First-principles data

| compound | system | theory | density of states within about 0.2 eV of the Fermi energy [states/eV per atom] |
|---|---|---|---|
| Mg4Pt2Ga3 | (100) film, about 14 Å thick (on the ordered crystal's own axes), with In for the outermost Mg | SCAN+rVV10 | 0.257 |